{"compound": "low-cristobalite SiO2(101) with 4.9 single silanol groups per square nanometre", "system": "reaction O-H* + SiPh(OMe)3 → O-Si(OMe)3* + C6H6 (first ligand exchange), 1.63 nm² cell", "method": "r2SCAN+rVV10", "Si-O bond length of the newly formed bond in the product [Å]": 1.61}